Within DFT-r2SCAN, HfPdPtRh (space group Pmmm) is found to have a ratio of absorption cross-section to particle volume for a small sphere suspended in water at wavelengths of 400 to 700 nm of 7.3 μm²/μm³ and a ratio of absorption cross-section to particle volume for a small sphere suspended in water at wavelengths of 700 to 1350 nm of 4.8 μm²/μm³.
PSeSn4Te2 (space group P2/m) was studied in r²SCAN+rVV10, where its ratio of absorption cross-section to particle volume for a small sphere suspended in water at wavelengths of 400 to 700 nm equals 8.4 μm²/μm³ and its ratio of absorption cross-section to particle volume for a small sphere suspended in water at wavelengths of 700 to 1350 nm equals 1.7 μm²/μm³.
Within DFT-r2SCAN, CIn2NTi4 (space group P-3m1) is found to have a ratio of absorption cross-section to particle volume for a small sphere suspended in water at wavelengths of 400 to 700 nm of 14 μm²/μm³ and a ratio of absorption cross-section to particle volume for a small sphere suspended in water at wavelengths of 700 to 1350 nm of 4.7 μm²/μm³.
Within DFT-r2SCAN, AlNbTa6 (space group Cmmm) is found to have a ratio of absorption cross-section to particle volume for a small sphere suspended in water at wavelengths of 400 to 700 nm of 15 μm²/μm³ and a ratio of absorption cross-section to particle volume for a small sphere suspended in water at wavelengths of 700 to 1350 nm of 3.6 μm²/μm³.
Within DFT-r2SCAN, La3Ni8Ag (space group R3m) is found to have a ratio of absorption cross-section to particle volume for a small sphere suspended in water at wavelengths of 400 to 700 nm of 14 μm²/μm³ and a ratio of absorption cross-section to particle volume for a small sphere suspended in water at wavelengths of 700 to 1350 nm of 4.1 μm²/μm³.
Within DFT-r2SCAN, γ-Au5Zn8 (space group I-43m) is found to have a ratio of absorption cross-section to particle volume for a small sphere suspended in water at wavelengths of 400 to 700 nm of 10 μm²/μm³ and a ratio of absorption cross-section to particle volume for a small sphere suspended in water at wavelengths of 700 to 1350 nm of 2.7 μm²/μm³.
Within DFT-r2SCAN, Al3AuCo2Zr3 (space group P-62m) is found to have a ratio of absorption cross-section to particle volume for a small sphere suspended in water at wavelengths of 400 to 700 nm of 12 μm²/μm³ and a ratio of absorption cross-section to particle volume for a small sphere suspended in water at wavelengths of 700 to 1350 nm of 2.9 μm²/μm³.
BGaMo (space group Cmcm) was studied in DFT-r2SCAN, where its ratio of absorption cross-section to particle volume for a small sphere suspended in water at wavelengths of 400 to 700 nm equals 6.4 μm²/μm³ and its ratio of absorption cross-section to particle volume for a small sphere suspended in water at wavelengths of 700 to 1350 nm equals 4.8 μm²/μm³.
Within DFT-r2SCAN, Ir2NiTa (space group P4/mmm) is found to have a ratio of absorption cross-section to particle volume for a small sphere suspended in water at wavelengths of 400 to 700 nm of 6.4 μm²/μm³ and a ratio of absorption cross-section to particle volume for a small sphere suspended in water at wavelengths of 700 to 1350 nm of 2.9 μm²/μm³.
Within DFT-r2SCAN, Au2Co4Si7 (space group C2/m) is found to have a ratio of absorption cross-section to particle volume for a small sphere suspended in water at wavelengths of 400 to 700 nm of 14 μm²/μm³ and a ratio of absorption cross-section to particle volume for a small sphere suspended in water at wavelengths of 700 to 1350 nm of 5.9 μm²/μm³.
Within DFT-r2SCAN, Ca3Ir4Sn4 (space group I-43m) is found to have a ratio of absorption cross-section to particle volume for a small sphere suspended in water at wavelengths of 400 to 700 nm of 15 μm²/μm³ and a ratio of absorption cross-section to particle volume for a small sphere suspended in water at wavelengths of 700 to 1350 nm of 7.7 μm²/μm³.
Within DFT-r2SCAN, AuLaMg2Sn (space group I4mm) is found to have a ratio of absorption cross-section to particle volume for a small sphere suspended in water at wavelengths of 400 to 700 nm of 19 μm²/μm³ and a ratio of absorption cross-section to particle volume for a small sphere suspended in water at wavelengths of 700 to 1350 nm of 4.5 μm²/μm³.
AsSe (space group Pmma) was studied in r²SCAN+rVV10, where its ratio of absorption cross-section to particle volume for a small sphere suspended in water at wavelengths of 400 to 700 nm equals 17 μm²/μm³ and its ratio of absorption cross-section to particle volume for a small sphere suspended in water at wavelengths of 700 to 1350 nm equals 2.1 μm²/μm³.
Within DFT-r2SCAN, CaInIrSn (space group Cmc21) is found to have a ratio of absorption cross-section to particle volume for a small sphere suspended in water at wavelengths of 400 to 700 nm of 19 μm²/μm³ and a ratio of absorption cross-section to particle volume for a small sphere suspended in water at wavelengths of 700 to 1350 nm of 6.4 μm²/μm³.
Y2Pd4Ga3Sn (space group P-4m2) was studied in DFT-r2SCAN, where its ratio of absorption cross-section to particle volume for a small sphere suspended in water at wavelengths of 400 to 700 nm equals 24 μm²/μm³ and its ratio of absorption cross-section to particle volume for a small sphere suspended in water at wavelengths of 700 to 1350 nm equals 5.0 μm²/μm³.
La2Ni3P (space group Fmmm) was studied in DFT-r2SCAN, where its ratio of absorption cross-section to particle volume for a small sphere suspended in water at wavelengths of 400 to 700 nm equals 18 μm²/μm³ and its ratio of absorption cross-section to particle volume for a small sphere suspended in water at wavelengths of 700 to 1350 nm equals 4.4 μm²/μm³.
Within DFT-r2SCAN, Al6SrZn2 (space group P4/mmm) is found to have a ratio of absorption cross-section to particle volume for a small sphere suspended in water at wavelengths of 400 to 700 nm of 6.3 μm²/μm³ and a ratio of absorption cross-section to particle volume for a small sphere suspended in water at wavelengths of 700 to 1350 nm of 2.4 μm²/μm³.
Within DFT-r2SCAN, BiRu2Sc (space group Fm-3m) is found to have a ratio of absorption cross-section to particle volume for a small sphere suspended in water at wavelengths of 400 to 700 nm of 9.5 μm²/μm³ and a ratio of absorption cross-section to particle volume for a small sphere suspended in water at wavelengths of 700 to 1350 nm of 2.2 μm²/μm³.
Within DFT-r2SCAN, Au7Cu5Y (space group Imm2) is found to have a ratio of absorption cross-section to particle volume for a small sphere suspended in water at wavelengths of 400 to 700 nm of 23 μm²/μm³ and a ratio of absorption cross-section to particle volume for a small sphere suspended in water at wavelengths of 700 to 1350 nm of 2.8 μm²/μm³.
Within DFT-r2SCAN, Ag3AlMg4 (space group P4/mmm) is found to have a ratio of absorption cross-section to particle volume for a small sphere suspended in water at wavelengths of 400 to 700 nm of 8.6 μm²/μm³ and a ratio of absorption cross-section to particle volume for a small sphere suspended in water at wavelengths of 700 to 1350 nm of 2.5 μm²/μm³.
Ag4In2Y3 (space group C2/m) was studied in DFT-r2SCAN, where its ratio of absorption cross-section to particle volume for a small sphere suspended in water at wavelengths of 400 to 700 nm equals 28 μm²/μm³ and its ratio of absorption cross-section to particle volume for a small sphere suspended in water at wavelengths of 700 to 1350 nm equals 6.1 μm²/μm³.
Within DFT-r2SCAN, beta-PtTi is found to have a ratio of absorption cross-section to particle volume for a small sphere suspended in water at wavelengths of 400 to 700 nm of 22 μm²/μm³ and a ratio of absorption cross-section to particle volume for a small sphere suspended in water at wavelengths of 700 to 1350 nm of 4.0 μm²/μm³.
Bi3CuZr5 (space group P63/mcm) was studied in DFT-r2SCAN, where its ratio of absorption cross-section to particle volume for a small sphere suspended in water at wavelengths of 400 to 700 nm equals 14 μm²/μm³ and its ratio of absorption cross-section to particle volume for a small sphere suspended in water at wavelengths of 700 to 1350 nm equals 5.4 μm²/μm³.
Within DFT-r2SCAN, ZrCo3Si2 (space group P6/mmm) is found to have a ratio of absorption cross-section to particle volume for a small sphere suspended in water at wavelengths of 400 to 700 nm of 16 μm²/μm³ and a ratio of absorption cross-section to particle volume for a small sphere suspended in water at wavelengths of 700 to 1350 nm of 5.6 μm²/μm³.